Computed values

At the optB88-vdW level, the (100) surface of CsRb4I5 in Immm (7.8 Å film) (remark: doubtful: it includes the strain energy of another functional's geometry) shows a surface energy γ of 0.3 J/m².
At the MACE-MPA-0 (machine-learned potential) level, a palladium-on-titanium substitution in rock-salt TiC in Fm-3m (substitution level 1/16) shows a substitutional energy of 4.9 eV.
At the r2SCAN level, a neutral Ir vacancy in SrTaIr2Al in I-4m2 (25-atom cell) shows an average outward displacement of the defect's nearest neighbors of 0.133 angstrom and a largest displacement magnitude among host-lattice atoms of 0.238 angstrom.
According to WC, a (100) slab of CaAu2GaGe in P4/nmm (6.4 Å thick) (remark: doubtful: it includes the strain energy of another functional's geometry) has a surface energy γ of 1.0 J/m².
According to BEEF-vdW, MnCoPd2Ni8 in P-1 has an electronic density of states near the Fermi level (within about 0.4 eV) of 1.262 states/eV per atom, a DOS spin polarization near EF of -55.81 % and a maximum atom-resolved spin moment of 3.385 μ_B.
At the HSE06 level, Ge3Si7 in I-4m2 shows a calculated largest spacing between adjacent energy levels near the Fermi level of 0.948 eV and a calculated HOMO-LUMO energy gap ΔEHL of 0.948 eV. In the lab, Si0.7Ge0.3 (alloy, amorphous) shows an optical gap of 1.5 eV (film, hydrogenated (a-SiGe:H), Tauc plot).
According to SevenNet-0+D3(BJ) (machine-learned potential), Ba3SiS2O3 in R3m has a ΔEf of -2.5 eV atom⁻¹.
According to r²SCAN+SOC, a gallium-on-indium substitution (site 2 of 3) in La3In5 in Cmcm (10% Ga-doped) has an electronic density of states near the Fermi level (within about 0.4 eV) of 0.692 states/eV per atom.
At the PBEsol level, Ru2CoAl2 in I4/mmm shows a cell parameter a of 3.054 angstrom, a lattice parameter c of 14.03 angstrom, a mass per unit volume of 8.000 g/cm³, a mean distance to the closest neighbouring atom of 2.516 angstrom and a separation of the closest pair of atoms of 2.495 angstrom.
According to r²SCAN+D3(BJ), an iodine-on-selenium substitution (site 2 of 7) in ordered VPtS0.5Se3.5 in Pm (substitution level 1/14) has a DOS spin polarization near EF of 55.97 %, a net μ_spin per cell of 4.998 μ_B and a maximum atom-resolved spin moment of 1.466 μ_B.
At the HSE12s level, a (100) slab of Ca2SnO4 in Pbam (8.6 Å thick) shows a calculated band-gap energy of 3.1 eV. Experiment gives bulk Ca2SnO4 (Pbam) a band gap of 5.05 eV.
At the PBEsol level, a (001) film of SrIrIn2 (about 8 Å thick, with Ga for the outermost In) shows a mean distance to the closest neighbouring atom of 2.649 angstrom, a vertical distance between the top and bottom atoms of 6.275 angstrom and a first-neighbor distance from a substitutional site to the film's host atoms of 2.439 angstrom.
At the r2SCAN level, a selenium-on-tellurium substitution in SrAg2Te2 in I4/mmm (substitution level 1/18) shows a substitutional energy of -0.3 eV.
At the LDA level, the (001) surface of Ni8ZnSi2 in Immm (5.3 Å film) shows an electronic density of states near the Fermi level (within about 0.2 eV) of 1.147 states/eV per atom, a DOS spin polarization near EF of -55.46 % and a maximum atom-resolved spin moment of 0.450 μ_B.
According to r²SCAN+SOC, a (100) slab of AgCu in P4/nmm (8.5 Å thick) (remark: doubtful: it includes the strain energy of another functional's geometry) has a surface energy γ of 1.3 J/m².
At the vdW-DF3-opt1 level, MgBeZn2Te4 in Pm (remark: doubtful: it includes the strain energy of another functional's geometry) shows a BeZnTe2–MgZnTe2 mixing energy (Pmn21 endmembers as reference) of 16.14 meV atom⁻¹.